GaAl3Na4P4H4 (Cm, no. 8)
functional: HSE06 hybrid DFT
remark: doubtful: it includes the strain energy of another functional's geometry
mixing enthalpy with respect to P63mc NaAlPH and P63mc NaGaPH: 0.628 meV atom⁻¹